r²SCAN run on HgNaKTe2 (space group P2/m, No. 10) finished: density = 4.94 g/cm3, energy above the lowest-energy combination of other phases = 0 meV/atom, cohesion energy = 2.22 eV atom⁻¹
r²SCAN run on Al4CdHgO8 (space group F-43m, No. 216) finished: density = 6.11 g/cm3, energy above the lowest-energy combination of other phases = 72 meV/atom, cohesion energy = 5.29 eV atom⁻¹
rev-vdW-DF2 run on PNCl2 (space group Ama2, No. 40) finished: magnetization M = 0.0 μB per atom
r²SCAN+rVV10 run on Mg3LuTlS5 (space group P2/m, No. 10) finished: E_f = -1.7 eV atom⁻¹
r²SCANh run on RbInO2 (space group R-3m) finished: theoretical smallest direct gap = 3.78 eV, density = 6.28 g/cm3, energy above the lowest-energy combination of other phases = -52 meV/atom
r²SCANh run on Pa2BaO6 (space group P-3m1, No. 164) finished: theoretical energy band gap = 4.5 eV
r²SCAN linear response, Monte Carlo run on Mn2NiAuSb2 (space group P-4m2), transition: Curie finished: TC (linear response) = 554 K
an optimally tuned hybrid with spin-orbit coupling run on InSn2I4Cl (space group Fmm2) finished: theoretical energy band gap = 2.1 eV
HSEsol run on Ba2ZrSnO6 (space group P4/mmm) finished: E_f = -3.0 eV atom⁻¹
r²SCAN run on AlInTe3 (space group Cm, No. 8) finished: E_f = -0.5 eV atom⁻¹
r²SCAN+rVV10 run on K2CrCl4 (space group P21/c) finished: magnetization M = 0.0 μB per atom
HSE06 run on CuIn3Sb2Se2 (space group P-4m2) finished: theoretical energy band gap = 0.2 eV
r²SCAN+rVV10 run on PdCs2F6 (space group P-3m1, No. 164) finished: B0 = 30 GPa
r²SCAN+rVV10 run on Co2O2(SO4)·2H2O (space group I-4, No. 82) finished: E_f = -1.3 eV atom⁻¹
r²SCAN run on LuY2As3 (space group P-3m1) finished: magnetization M = 0.0 μB per atom
r²SCAN+U+rVV10 run on FeMn2Cl6 (space group P21212, No. 18) finished: maximum altermagnetic spin splitting = 0.39 eV, average AM spin splitting = 0.088 eV, E(lowest non-altermagnetic order) − E(lowest altermagnetic order) = 5.1 meV per magnetic atom